Calculated properties

At the DFT-r2SCAN level, Li2BaMg(PO4)2 [No. 147] shows a distance to the next valence band of 0.00 eV.
At the r²SCAN+rVV10 level, Rb3BS3 [No. 14] shows a distance to the next valence band of 0.00 eV.
At the DFT-r2SCAN level, Rb3SrZn2F9 [No. 164] shows a distance to the next valence band of 0.00 eV.
At the DFT-r2SCAN level, Pb4CdF10 [No. 166] shows a distance to the next valence band of 0.00 eV.
According to r²SCAN+rVV10, C9H6O [No. 19] has a distance to the next valence band of 0.00 eV.
According to r²SCAN+rVV10, (H3O)SO3F [No. 62] has a distance to the next valence band of 0.00 eV.
According to DFT-r2SCAN, CaScIO6 [No. 163] has a distance to the next valence band of 0.00 eV.
At the DFT-r2SCAN level, SrPH [No. 160] shows a distance to the next valence band of 0.00 eV.